compound & symmetry & system & functional & remark & result \\
\hline
HfZr2TaSe8 & P2/m & neutral Zr vacancy (site 2 of 2), 24-atom cell, from the pure elements & HSE & doubtful: it includes the strain energy of another functional's geometry & defect formation energy 7.06 eV \\
hexagonal Ge2Bi2Te5 & - & phosphorus substitutional on tellurium (P_Te) (next to 3 Bi and 3 Ge), 1 in 20 & LDA & - & computed widest gap near the Fermi level 0.679 eV; computed gap between filled and empty levels 0.000 eV \\
Bi3GaHf2 & P-4m2 & neutral oxygen interstitial (O_i), 24-atom cell & GGA-PBEsol & - & density of states within about 0.4 eV of the Fermi level 0.445 states/eV per atom \\
ordered Ta0.5Nb0.5C & R-3m & neutral tantalum-on-niobium antisite (Ta_Nb), 32-atom cell, from the pure elements & GGA-PBEsol & - & defect formation energy -0.07 eV \\